Simulation summary

r2SCAN+rVV10//rev-vdW-DF2 gives Si-terminated TiSi(210) (lattice constants b < c < a) with adsorbed TiBr4 (remark: the same calculation in rev-vdW-DF2 missed its lab check) a ΔE_ads (negative for stable adsorption) of -2.50 eV and an E_form (ref. Ti(s), HBr(g), H2(g)) of -7.67 eV.

rev-vdW-DF2 predicts that HCl adsorbed on the (110) facet of Al3Ta with Al as the terminating layer (remark: this method missed its lab check) has a ΔE_ads (negative for stable adsorption) of -0.28 eV.